Calculations on Co2Se3 (P21/m) (+1% axial strain in the [001] direction) with DFT-r2SCAN yield a density of states within about 0.2 eV of the Fermi energy of 0.348 states/eV per atom.
With DFT-HSE06, we obtain for FeAuBi4 (P2/m) (keeping the FeAuSb4 lattice) a density of states within about 0.2 eV of the Fermi energy of 0.241 states/eV per atom.
Calculations on TaIr (Pnma) (keeping the TaCo lattice) with r2SCAN+rVV10 yield a density of states within about 0.2 eV of the Fermi energy of 0.426 states/eV per atom.
Calculations on ZnInF6 (R-3) (+1.2% uniaxial strain along [0001]) with DFT (LDA) yield a density of states within about 0.2 eV of the Fermi energy of 1.342 states/eV per atom.
Calculations on NbV2Si (Ama2) (+1% biaxial strain in the (100) plane) with TASK yield a density of states within about 0.2 eV of the Fermi energy of 1.287 states/eV per atom.
With DFT-PBEsol, we obtain for MgHf2Ni4Al (P-3m1) ((10-10) plane strained biaxially by +0.5%) a density of states within about 0.2 eV of the Fermi energy of 0.632 states/eV per atom, an energy difference ΔE with respect to the unstrained lattice of 0.453 meV/atom and a mean in-plane normal stress in the tension-positive convention of 1.136 GPa.
With vdW-DF3-opt1, we obtain for Sc5Ag4In (P4/mmm) ((001)-plane biaxial strain: +2.25%, cell clamped out of plane) a density of states within about 0.2 eV of the Fermi energy of 0.870 states/eV per atom, an energy difference ΔE with respect to the unstrained lattice of 11.45 meV/atom and a mean in-plane normal stress in the tension-positive convention of 3.960 GPa.
Calculations on K2TaBr6 (Fm-3m) (-1.2% axial strain in the [110] direction) with PBEsol+SOC yield a density of states within about 0.2 eV of the Fermi energy of 0.818 states/eV per atom.